formula; symmetry; system; functional; orientationally averaged effective hole mass (harmonic average) [m₀]; E(ε) − E(0) [meV/atom]; uniaxial stress σ (positive in tension) [GPa]
sulfur(VI) oxide; P21/c, monoclinic; -2% axial strain in the [001] direction; rev-vdW-DF2; 3.240; 0.852; -0.521